Computed values

Q: What does PBEsol give for the neutral V_{Cu} defect (site 3 of 3) in AlCu4Ca2Ge3 in P-4m2 (relative to the pure elements, supercell of 30 atoms)?
A: The defect formation energy is 0.98 eV.

Q: What does HSE06 give for the neutral O_{i} defect in ordered Sn0.2Ge0.8S0.2Se0.8 in Cm (relative to the pure elements, supercell of 30 atoms) (remark: doubtful: it includes the strain energy of another functional's geometry)?
A: The defect formation energy is -0.37 eV.

Q: What does r2SCAN give for the neutral V_{Ge} defect in Mn3Ta2Ge in R-3m (relative to the pure elements, supercell of 24 atoms)?
A: The defect formation energy is 3.67 eV.

Task: estimate the PET-OMAD-S (machine-learned potential) result for a neutral Ge vacancy (site 2 of 3) in Sn4Ge3Si5 in Pm (24-atom cell, from the pure elements).
Answer: defect formation energy 1.69 eV